Computed values

Q: What does r2SCAN ΔSCF give for an O atom (neighbours Zn at 1.95 Å (which has 4 O), In at 2.10 Å (5 O), In at 2.20 Å (5 O), In at 2.37 Å (6 O); 1.8 Å from the defect) at an O vacancy (charge +2; the missing O was bonded to 2 In and 2 Zn; nearest metals Zn at 1.8 Å, Zn at 2.0 Å, In at 2.4 Å, In at 2.4 Å and Ga at 3.1 Å) in amorphous In-Ga-Zn-O (In:Ga:Zn = 5:1:3) (remark: not checked against measurements; a learned potential made the glass; includes a lasting rearrangement of the glass; without the cell's charged background, about 0.2 eV higher per unit of positive charge)?
A: The O 1s chemical shift in binding energy, referenced to the average of all O sites in the defect-free film is 0.17 eV.

Task: estimate the HISS result for vacant O site in amorphous Sn–Zn oxide (Sn:Zn = 2:1) (site-averaged value) (remark: a learned potential made the glass; not checked against measurements; only 4 of 12 sites gave a value; in r2SCAN it would probably ionise first at most sites; a larger cell would probably lower r2SCAN's barrier at most sites).
Answer: smallest single-jump barrier for the vacancy to move, charge 0 2.83 eV

Q: What does PBEsol on HSE06 geometries give for a B-on-N antisite (B_{N}) in c-boron nitride (charge state +3, total spin 1/2, approximate point group C1) (remark: this charge is never the stable one)?
A: The combined contribution of all boron atoms to the net spin magnetisation is 0.71 electrons and the combined contribution of all nitrogen atoms to the net spin magnetisation is 0.29 electrons.

Q: What does PBEsol on rescaled r2SCAN geometries give for mode I cleavage on (210) in zirconium mononitride (ZrN) (space group Fm-3m) (interlayer spacing 1.03 Å at the cut, mixed Zr/N termination on both faces) (remark: not checked against measurements; may be of another magnetic state)?
A: The work of cleavage into two relaxed (1×1) surfaces is 4.72 J m⁻², the rigid W_sep (both faces together, unrelaxed) is 5.50 J m⁻² and the peak cohesive stress in unrelaxed cleavage, approximated by the stress at r2SCAN's peak-stress opening is 37.7 GPa.

Q: What does rev-vdW-DF2 give for the reaction AlH3(N(CH3)3)* → AlH2(N(CH3)3)* + H* on Al-terminated Al3Ta(110) precovered with 17.2 Al per nm² (supercell area of 1.4 nm²) (remark: this method missed its lab check on clean surfaces' barriers; the clean surface's value is doubtful)?
A: The E_TS(covered) − E_TS(clean), both relative to the gas phase is 1.00 eV.

Task: estimate the DFT (r2SCAN) result for a pair made of a vacant N site and a P substitutional on Si (Va_{N}–P_{Si}) in beta-trisilicon tetranitride (space group P6_3/m) (N site, CN = 3 (Si), d_avg = 1.74 Å, M = 1 μB (q = +1), 0 μB (q = 0)) (remark: one charge is never the lowest (negative U); such energies were too low in their lab check).
Answer: vertical photoluminescence energy for electron capture at charge +1 3.04 eV, vertical electron photoionization energy of the defect in charge state 0 4.79 eV, vertical transition energy for radiative hole capture, initial charge state 0 0.20 eV and vertical absorption energy for exciting a valence band electron to the defect at charge +1 1.95 eV

Q: What does rev-vdW-DF2 give for AlCl(ads) on Rh(100) (supercell area of 1.16 nm²)?
A: The work function at an adsorbate density of 10.3 nm⁻² is 5.38 eV, the mean net charge per adsorbate from Bader analysis, coverage 10.3 per nm² is 1.16 e, the work function at an adsorbate density of 11.2 nm⁻² is 6.17 eV and the mean net charge per adsorbate from Bader analysis, coverage 11.2 per nm² is 1.21 e.

Task: estimate the binary-encounter-Bethe (BEB) theory on Hartree-Fock orbitals with an ωB97M-V threshold result for gaseous Cu(nacnac)(CNMe) (name: (N,N'-dimethyl-2,4-pentanediiminato)(methyl isocyanide)copper) (remark: not checked against measurements).
Answer: Maxwellian-averaged ionization rate coefficient at an electron temperature of 2 eV 1.9e-15 m³/s, Maxwellian-averaged ionization rate coefficient at an electron temperature of 3 eV 9e-15 m³/s, Maxwellian-averaged ionization rate coefficient at an electron temperature of 5 eV 4.3e-14 m³/s and Maxwellian-averaged ionization rate coefficient at an electron temperature of 10 eV 2e-13 m³/s